| Crystal | System | Method | Remark | Result |
|---|---|---|---|---|
| one S atom on free-standing graphene with a single C vacancy whose 3 rim atoms are replaced by N | - | RPBE-D3(0) on r2SCAN+rVV10 geometries | barely checked against measurements | binding energy (at its deepest site, against the free atom, positive if bound) 1.94 eV; energy relative to an adatom on the pristine sheet (at its deepest site) -1.33 eV |
| interstitial O in amorphous InGaZnO4 of low density (4.75 g/cm³) | at a site where it rests at charge 0 as a peroxide ion, with O bonded to Ga at 1.91 Å, In at 2.21 Å, and O bonded to Zn at 2.06 Å, In at 2.22 Å, Fermi level at the conduction band minimum, against ½O2 | HISS | a learned potential made the glass; not checked against measurements, and a related check on crystals missed; one site in one model; a lower form exists | formation energy (charge 0) 0.74 eV |